Simulation summary

PBEsol run on Si(111) surface with 2/3 ML CH3 and 1/3 ML Br at a strain of −3% (remark: counted from the hydrogen-terminated face) finished: induced surface stress = -0.399 N/m
PBEsol run on 20 µm, 4×10¹⁵ cm⁻³ doped 2H-GaN drift layer finished: mixing enthalpy ΔH_mix relative to the binaries = 0.0 meV atom⁻¹